DFT results

r2SCAN predicts that a Ga atom (bonded to 4 O at 1.85 to 1.87 Å) in amorphous Ga<sub>2</sub>O<sub>3</sub> (defect-free, quenched sample 2) (remark: such values missed their lab check; a learned potential made the glass) has a ⁷¹Ga quadrupole coupling constant (C_Q) of 10.0 MHz and an asymmetry parameter of the nuclear quadrupole interaction of 0.65.